{"formula": "C17H15N3O4S", "sg": "P-1", "case": "self-trapped hole", "xc": "r2SCAN+rVV10", "self-trapping energy E_ST [eV]": 0.16, "height of the level above the top of the valence band [eV]": 0.41, "distortion energy E_dist [eV]": 0.25}